GGA-PBEsol run on Os2TiAl (#225) finished: line resistivity at 8 nm linewidth and 300 K (square cross-section) = 27.0 uOhm cm
r2SCAN+rVV10 run on Mg2Ti3CoBi3 (#193) finished: net magnetization = 0.1 Bohr magnetons per atom
r²SCAN run on PbLaAlTiO6 (#146) finished: theoretical density = 7.44 g/cm^3, energy relative to the most stable decomposition products = 29 meV/atom, atomisation energy per atom = 6.26 eV per atom
r²SCAN run on AlB3 (#166) finished: average volume per atom = 9 Å³/atom
phonons alone in r2SCAN, at 300 K run on Hf2S (P63/mmc) finished: electronic mean free path ℓ at T = 300 K calculated with r²SCAN = 6.0 nm
r²SCAN run on Rh3ZnAl2 (P4/mmm) finished: theoretical density = 8.97 g/cm^3, energy relative to the most stable decomposition products = -1 meV/atom, atomisation energy per atom = 5.13 eV per atom, electronic density of states at the Fermi level N(EF) = 0.198 per eV per atom
DD-r2SCANH with spin-orbit coupling run on LiCd2InTe4 (I-42m) finished: calculated bandgap = 2.1 eV
r2SCAN+rVV10 run on Sc2Ta4O2Se11 (#12) finished: average volume per atom = 23 Å³/atom
a learned potential, quasi-harmonic to first order, on a structure that the potential relaxed and DFT didn't run on Lu3Nb2C5 (#166) finished: average linear thermal expansion coefficient at 300 K (machine-learning potential) = 8.1 10⁻⁶/K, mean linear thermal expansion coefficient from 300 to 1000 K predicted by a machine-learning potential = 9.1 10⁻⁶/K, average Grüneisen parameter at 300 K from a machine-learning potential = 1.97, αV KT (300 K, ML potential) = 4.97 MPa/K, linear thermal expansion coefficient along the a axis at 300 K from a machine-learning potential = 8.3 10⁻⁶/K, linear thermal expansion coefficient along the b axis at 300 K from a machine-learned potential = 8.3 10⁻⁶/K
r²SCAN run on Ba2Cu2HfSe5 (#12) finished: ε∞ = 8.59
r²SCAN run on yttria (#167), temperature: 300 finished: maximum directional lattice thermal conductivity at 300 K from the Boltzmann transport equation with r2SCAN = 13.73 W/m-K, lattice thermal conductivity along the least conductive direction at 300 K (BTE, r2SCAN) = 12.58 W/m-K, highest-to-lowest directional ratio of lattice thermal conductivity κl at 300 K obtained by solving the BTE with r2SCAN force constants = 1.09, isotope-pure κph at T = 300 K, averaged over directions (BTE, r2SCAN) = 13.35 W/m-K, mean relative phonon linewidth at 300 K (BTE, r2SCAN) = 1.6 %, r2SCAN BTE coherent share of κ_lat at 300 K = 2 %
r2SCAN+rVV10 run on HfTe (P4/nmm) finished: theoretical density = 10.27 g/cm^3, energy relative to the most stable decomposition products = 12 meV/atom, atomisation energy per atom = 5.40 eV per atom, electronic density of states at the Fermi level N(EF) = 0.56 per eV per atom
r²SCAN run on AcAgBi2 (#139) finished: net magnetization = 0.0 Bohr magnetons per atom
r²SCAN run on ScGeH (#141) finished: ΔHf = -0.6 eV per atom
r²SCAN run on TaSbO4 (#33) finished: ΔHf = -2.4 eV per atom
r²SCAN run on strontium trisulfide (#41) finished: theoretical density = 3.03 g/cm^3, energy relative to the most stable decomposition products = 33 meV/atom